DFT results

compound; system; theory; remark; initial-state Zn 1s binding energy relative to the average for zinc in the defect-free film [eV]; initial-state chemical shift of the Zn 1s XPS binding energy from the same atom's defect-free value [eV]
amorphous InGaZnO4; "Zn atom (bonded to 3 O; to 4 O without the defect; 2.11 Å from the defect) at an O vacancy (charge 0; the missing O was bonded to 2 Ga and 1 Zn; nearest metals Ga at 1.1 Å, Zn at 2.1 Å, Ga at 2.8 Å, Ga at 3.0 Å and Ga at 3.2 Å)"; r2SCAN; "not checked against measurements; a learned potential made the glass; with the core hole its sign may differ"; 0.62; 0.35